formula  symmetry  system  theory  remark  result
HfPtSe2Te2  P3m1  Sb substituting for Te (next to 3 Pt), 1 in 8  r2SCAN+D3(BJ)-ATM  -  average DOS within approximately ±0.4 eV of the Fermi level 0.250 states/eV per atom
monoclinic Cd2HfSiO6  No. 8  -  DFT (PBEsol)  doubtful: the cell and its end members may not have kept one structure  enthalpy of mixing ΔH_mix from the Cm end members CdHfO3 and CdSiO3 29.73 meV atom⁻¹
alpha-GeTe  R3m  neutral Te vacancy, under +1% of biaxial strain in the (0001) plane, 32-atom cell, Te-rich  MACE-MPA-0 (machine-learned potential)  doubtful: it relaxed to a cell whose proportions differ from the given one's by over 8%  E_form 1.9 eV
monoclinic HfSnS2Se2  No. 6  -  PBE+D3(BJ)  -  incompressibility 33 GPa